Calculated properties

LuP2Ti2Zr [#107], +1.5% biaxial strain in the (001) plane, other dimensions held / PBEsol / lowest optical-branch frequency at the BZ center (negative for an imaginary mode) 122.6 cm^-1
Al3AsInN3 [#6], at 16 GPa / HSE06 / lowest optical-branch frequency at the BZ center (negative for an imaginary mode) 73.24 cm^-1
C3Ca3Se [#187], -2.25% uniaxial strain along [0001], other dimensions held / PBEsol / lowest optical-branch frequency at the BZ center (negative for an imaginary mode) 80.01 cm^-1
anti-K2NiF4-type Bi2Ca4O, +1.5% shear strain between [100] and [001] / PBEsol / lowest optical-branch frequency at the BZ center (negative for an imaginary mode) 59.64 cm^-1
Cd2SnSiP4 [I-4], +1.2% biaxial strain in the (110) plane / PBEsol / lowest optical-branch frequency at the BZ center (negative for an imaginary mode) 60.76 cm^-1
AsB2Sb [#160], on the lattice of B2PSb / MACE-MPA-0 (machine-learned potential) / lowest optical-branch frequency at the BZ center (negative for an imaginary mode) 69.84 cm^-1
Lu2N [#141] / r²SCAN / lowest optical-branch frequency at the BZ center (negative for an imaginary mode) 99.50 cm^-1
Ag2V [#63] / MACE-MPA-0 (machine-learned potential) (remark: not the ground state) / lowest optical-branch frequency at the BZ center (negative for an imaginary mode) 72.49 cm^-1
ordered CdS0.4Se0.6 [#160] / PET-OMat-S (machine-learned potential) / lowest optical-branch frequency at the BZ center (negative for an imaginary mode) 25.63 cm^-1
Cl6PdS2 [#2], at 1 GPa / rVV10 / lowest optical-branch frequency at the BZ center (negative for an imaginary mode) 59.34 cm^-1
CuTa3 [#123] / PBEsol / lowest optical-branch frequency at the BZ center (negative for an imaginary mode) 111.1 cm^-1
ordered Zr0.5Ti0.5Te2 [#12], at 2 GPa / rVV10 / lowest optical-branch frequency at the BZ center (negative for an imaginary mode) 68.03 cm^-1